{"formula": "Ca2AsN3", "sg": "Cmce", "xc": "r²SCAN", "arsenic 4s occupation number per atom": 0.7, "arsenic 4s band centre (filled states only, valence band top at zero) [eV]": -11.27, "arsenic 4p occupation number per atom": 1.5, "arsenic 4p band centre (filled states only, valence band top at zero) [eV]": -5.02, "nitrogen 2p occupation number per atom": 4.5, "nitrogen 2p band centre (filled states only, valence band top at zero) [eV]": -2.21}